Computed values

Compound & System & Theory & Remark & Result \\
\hline
polar orthorhombic (Pca21) HfO2 with Gd on 6.25% of the cation sites and Nb on 6.25% of the cation sites & stress-free, one quasi-random Hf28Gd2Nb2O64 cell, uniform polarization reversal through the tetragonal structure & HSE06 on r²SCAN+rVV10 geometries & not checked against measurements; probably an upper bound & switching barrier 55.7 meV per formula unit \\
polar orthorhombic (Pca21) HfO$_2$ & (001) film at +3% biaxial strain, lowest unconstrained path found for polarization reversal in 32 formula units & r²SCAN+rVV10 & not checked against measurements; the path passes a structure below both polar states; its saddle is one of uniform reversal & switching barrier 10.3 meV per formula unit \\
Hf$_{0.5}$Zr$_{0.5}$O$_2$ (polar orthorhombic, No. 29) doped with Sc and Ta on 3.12% and 3.12% of the cation sites respectively & stress-free, one quasi-random Hf15Zr15ScTaO64 cell, lowest unconstrained path found for polarization reversal in 32 formula units & r2SCAN & not checked against measurements & switching barrier 61.3 meV per formula unit \\
anion-substituted WZ GaN ([As] = 8.33% of anions) & stress-free, Ga48N44As4 cell, lowest unconstrained path found for polarization reversal in 48 formula units & r²SCAN+rVV10 & not checked against measurements & switching barrier 120.2 meV per formula unit \\
wurtzite polymorph of AlN & (0001) film at -1% biaxial strain, lowest unconstrained path found for polarization reversal in 48 formula units & r2SCAN & not checked against measurements & switching barrier 97.4 meV per formula unit \\
HfO$_2$ (polar orthorhombic, No. 29) doped with Lu and Ta on 6.25% and 6.25% of the cation sites respectively & stress-free, one quasi-random Hf28Lu2Ta2O64 cell, uniform polarization reversal with the polar and spacer layers swapping roles & r2SCAN & not checked against measurements; another path to the same state is lower & switching barrier 56.6 meV per formula unit \\
Mg-doped wurtzite ZnO with Mg on 33.3% of cation sites & (0001) film at +3% biaxial strain, one quasi-random Zn32Mg16O48 cell, uniform polarization reversal through the layered hexagonal structure & r²SCAN+rVV10 & not checked against measurements & switching barrier 54.7 meV per formula unit; energy of the reversed state relative to the start, with the dopants left in place -0.1 meV per formula unit \\
wurtzite Al0.75Sc0.25N with Mg on 4.17% of the cation sites and O on 4.17% of the anion sites & stress-free, one quasi-random Al34Sc12Mg2N46O2 cell, lowest unconstrained path found for polarization reversal in 48 formula units & r2SCAN & not checked against measurements & switching barrier 71.3 meV per formula unit \\
polar o-ZrO$_2$ with 6.25% of the cations replaced by Ti & stress-free, one quasi-random Zr30Ti2O64 cell, uniform polarization reversal with oxygen crossing the cation planes, through Pbcm & LDA & not checked against measurements & switching barrier 117.1 meV per formula unit; energy of the reversed state relative to the start, with the dopants left in place 0.1 meV per formula unit; spontaneous polarization (half the charge switched along c) 66.6 μC/cm² \\
polar o-phase of ZrO$_2$ (space group Pca2_1) doped with Nb at 12.5% of cation sites and charge-balanced by vacancies on 3.12% of cation sites & stress-free, one quasi-random Zr27Nb4O64 cell, lowest unconstrained path found for polarization reversal in 32 formula units & HSE06 on r²SCAN+rVV10 geometries & not checked against measurements & switching barrier 24.4 meV per formula unit \\
polar orthorhombic (Pca21) ZrO2 with Si on 6.25% of the cation sites & (001) film at -1% biaxial strain, one quasi-random Zr30Si2O64 cell, lowest unconstrained path found for polarization reversal in 32 formula units & HSE06 on r²SCAN+rVV10 geometries & not checked against measurements; the path passes a structure below both polar states & switching barrier 5.9 meV per formula unit \\
Yb-doped polar orthorhombic Hf$_{0.5}$Zr$_{0.5}$O$_2$ (Pca2₁) with Yb on 6.25% of cation sites and charge-compensating vacancies on 1.56% of O sites & stress-free, one quasi-random Hf15Zr15Yb2O63 cell, uniform polarization reversal with oxygen crossing the cation planes, through Pbcm & LDA & not checked against measurements & switching barrier 149.2 meV per formula unit; energy of the reversed state relative to the start, with the dopants left in place 2.8 meV per formula unit; spontaneous polarization (half the charge switched along c) 66.3 μC/cm² \\
wurtzite-type AlN containing Si at 12.5% of cation sites and charge-balancing cation vacancies at 4.17% of cation sites & stress-free, one quasi-random Al40Si6N48 cell, uniform polarization reversal through the layered hexagonal structure & LDA & not checked against measurements & switching barrier 183.7 meV per formula unit; energy of the reversed state relative to the start, with the dopants left in place 11.0 meV per formula unit; spontaneous polarization (half the charge switched along c) 137.8 μC/cm² \\
Ca-doped polar orthorhombic Hf$_{0.5}$Zr$_{0.5}$O$_2$ (Pca2₁) with Ca on 3.12% of cation sites and charge-compensating vacancies on 1.56% of O sites & (111) film at 0% biaxial strain, one quasi-random Zr16Hf15CaO63 cell, lowest unconstrained path found for polarization reversal in 32 formula units & r2SCAN & not checked against measurements & switching barrier 44.6 meV per formula unit \\
Cd-doped polar orthorhombic ZrO$_2$ (Pca2₁) with Cd on 6.25% of cation sites and charge-compensating vacancies on 3.12% of O sites & stress-free, one quasi-random Zr30Cd2O62 cell, uniform polarization reversal with oxygen crossing the cation planes, through Pbcm & LDA & not checked against measurements & switching barrier 128.4 meV per formula unit; energy of the reversed state relative to the start, with the dopants left in place 0.3 meV per formula unit; spontaneous polarization (half the charge switched along c) 62.7 μC/cm² \\
polar orthorhombic (Pca21) HfO2 with La on 12.5% of the cation sites and Mo on 6.25% of the cation sites & stress-free, one quasi-random Hf26La4Mo2O64 cell, uniform polarization reversal with the polar and spacer layers swapping roles & r²SCAN+rVV10 & not checked against measurements & switching barrier 25.2 meV per formula unit; energy of the reversed state relative to the start, with the dopants left in place 17.0 meV per formula unit; spontaneous polarization (half the charge switched along c) 43.9 μC/cm² \\
polar orthorhombic (Pca21) ZrO2 with Mn on 9.38% of the cation sites and compensating vacancies on 4.69% of the O sites & stress-free, one quasi-random Zr29Mn3O61 cell, lowest unconstrained path found for polarization reversal in 32 formula units & LDA & not checked against measurements; a more distorted form of the stress-free polar phase is lower; its saddle is one of uniform reversal & switching barrier 8.3 meV per formula unit \\
Gd–Ge co-doped polar o-phase HfO$_2$ (Pca2_1) with Gd on 12.5% and Ge on 6.25% of cation sites, compensated by vacancies on 3.12% of O sites & stress-free, one quasi-random Hf26Gd4Ge2O62 cell, uniform polarization reversal with oxygen crossing the cation planes, through Pbcm & r2SCAN & not checked against measurements; includes an atom's hop to another site & switching barrier 189.1 meV per formula unit; energy of the reversed state relative to the start, with the dopants left in place 12.5 meV per formula unit; spontaneous polarization (half the charge switched along c) 74.5 μC/cm² \\
B-doped wurtzite Al$_{0.75}$Sc$_{0.25}$N with B on 2.08% of cation sites & stress-free, one quasi-random Al35Sc12BN48 cell, lowest unconstrained path found for polarization reversal in 48 formula units & HSE06 on r²SCAN+rVV10 geometries & not checked against measurements & switching barrier 65.4 meV per formula unit \\
Ca-doped polar orthorhombic ZrO$_2$ (Pca2₁) with Ca on 3.12% of cation sites and charge-compensating vacancies on 1.56% of O sites & (111) film at -2% biaxial strain, one quasi-random Zr31CaO63 cell, uniform polarization reversal through the tetragonal structure & LDA & not checked against measurements & switching barrier 26.9 meV per formula unit; energy of the reversed state relative to the start, with the dopants left in place 18.9 meV per formula unit; spontaneous polarization (half the charge switched along c) 53.1 μC/cm² \\
polar orthorhombic (Pca21) ZrO2 with Y on 12.5% of the cation sites and Nb on 12.5% of the cation sites & stress-free, one quasi-random Zr24Y4Nb4O64 cell, uniform polarization reversal with the polar and spacer layers swapping roles & PBEsol & not checked against measurements & switching barrier 25.4 meV per formula unit; energy of the reversed state relative to the start, with the dopants left in place -4.9 meV per formula unit; spontaneous polarization (half the charge switched along c) 52.8 μC/cm² \\
polar orthorhombic (Pca21) Hf0.5Zr0.5O2 with Si on 6.25% of the cation sites & (111) film at -2% biaxial strain, one quasi-random Hf15Zr15Si2O64 cell, uniform polarization reversal through the tetragonal structure & PBEsol & not checked against measurements; the tetragonal structure is distorted & switching barrier 10.4 meV per formula unit; energy of the reversed state relative to the start, with the dopants left in place 3.4 meV per formula unit; spontaneous polarization (half the charge switched along c) 40.9 μC/cm² \\
Y-doped wurtzite AlN with Y on 16.7% of cation sites & (0001) film at +2% biaxial strain, one quasi-random Al40Y8N48 cell, lowest unconstrained path found for polarization reversal in 48 formula units & HSE06 on r²SCAN+rVV10 geometries & not checked against measurements & switching barrier 56.5 meV per formula unit \\
Ga-doped wurtzite Al$_{0.75}$Sc$_{0.25}$N with Ga on 16.7% of cation sites & (0001) film at +2% biaxial strain, one quasi-random Al28Sc12Ga8N48 cell, lowest unconstrained path found for polarization reversal in 48 formula units & r2SCAN & not checked against measurements & switching barrier 62.4 meV per formula unit \\
wurtzite polymorph of GaN & stress-free, lowest unconstrained path found for polarization reversal in 48 formula units & PBEsol & not checked against measurements & switching barrier 118.5 meV per formula unit \\
polar orthorhombic (Pca21) ZrO2 with Mg on 3.12% of the cation sites and compensating vacancies on 1.56% of the O sites & (111) film at -2% biaxial strain, one quasi-random Zr31MgO63 cell, uniform polarization reversal with oxygen crossing the cation planes, through Pbcm & r²SCAN+rVV10 & not checked against measurements & switching barrier 111.5 meV per formula unit; energy of the reversed state relative to the start, with the dopants left in place 0.1 meV per formula unit; spontaneous polarization (half the charge switched along c) 64.1 μC/cm²; spontaneous polarization (normal to the film) 38.3 μC/cm² \\
B-doped polar orthorhombic ZrO$_2$ (Pca2₁) with B on 6.25% of cation sites and charge-compensating vacancies on 1.56% of O sites & stress-free, one quasi-random Zr30B2O63 cell, uniform polarization reversal through the tetragonal structure & LDA & not checked against measurements; the saddle didn't fully converge; the tetragonal structure is distorted & switching barrier 61.3 meV per formula unit \\
Gd–Ce co-doped polar o-phase Hf$_{0.5}$Zr$_{0.5}$O$_2$ (Pca2_1) with Gd on 6.25% and Ce on 3.12% of cation sites, compensated by vacancies on 1.56% of O sites & stress-free, one quasi-random Zr15Hf14Gd2CeO63 cell, uniform polarization reversal with oxygen crossing the cation planes, through Pbcm & LDA & not checked against measurements & switching barrier 142.6 meV per formula unit; energy of the reversed state relative to the start, with the dopants left in place 18.4 meV per formula unit; spontaneous polarization (half the charge switched along c) 68.0 μC/cm² \\
B-doped wurtzite Al$_{0.75}$Sc$_{0.25}$N with B on 8.33% of cation sites & stress-free, one quasi-random Al32Sc12B4N48 cell, uniform polarization reversal through the layered hexagonal structure & r²SCAN+rVV10 & not checked against measurements & switching barrier 165.3 meV per formula unit; energy of the reversed state relative to the start, with the dopants left in place 10.3 meV per formula unit \\
La-doped wurtzite AlN with La on 16.7% of cation sites & (0001) film at -2% biaxial strain, one quasi-random Al40La8N48 cell, uniform polarization reversal through the layered hexagonal structure & LDA & not checked against measurements & switching barrier 476.1 meV per formula unit; energy of the reversed state relative to the start, with the dopants left in place 10.4 meV per formula unit; spontaneous polarization (half the charge switched along c) 132.9 μC/cm² \\
ZrO$_2$ (polar orthorhombic, No. 29) doped with Y and Nb on 6.25% and 6.25% of the cation sites respectively & stress-free, one quasi-random Zr28Y2Nb2O64 cell, uniform polarization reversal with oxygen crossing the cation planes, through Pbcm & r²SCAN+rVV10 & not checked against measurements & switching barrier 122.6 meV per formula unit; energy of the reversed state relative to the start, with the dopants left in place 0.6 meV per formula unit; spontaneous polarization (half the charge switched along c) 66.7 μC/cm² \\
Gd- and F-doped o-Hf$_{0.5}$Zr$_{0.5}$O$_2$ (Pca2₁), Gd on 6.25% of cation sites and F on 3.12% of anion sites & stress-free, one quasi-random Hf15Zr15Gd2O62F2 cell, lowest unconstrained path found for polarization reversal in 32 formula units & PBEsol & not checked against measurements & switching barrier 47.0 meV per formula unit \\